First-principles data

Y3AgIn5 in P31m; v2-sregTM; density of states N(E) averaged over approximately E_F ± 0.4 eV: 0.450 states/eV per atom
monoclinic TaMo in C2/m, (010)-oriented surface, 6.8 Å film; r²SCAN; average nearest-neighbour interatomic distance: 2.701 angstrom; geometric slab thickness excluding atomic radii: 4.501 angstrom; min. internuclear distance: 2.653 angstrom
In3Ga2As2Sb3 in I-4m2; SevenNet-0 (machine-learned potential); C44: 18.77 GPa; ν (Hill average): 0.331; empirically predicted hardness H_V: 2.312 GPa; aggregate compressional wave velocity V_P: 3.368 km s⁻¹; shear sound speed (polycrystalline): 1.693 km s⁻¹; elastic Debye temperature θ_D: 179.8 K
trigonal Mn2ZnO6 in P-31m, neutral interstitial Cu (Cu_i), 27-atom cell, from the pure elements; AM05 (remark: doubtful: it includes the strain energy of another functional's geometry); formation energy E_f: -0.89 eV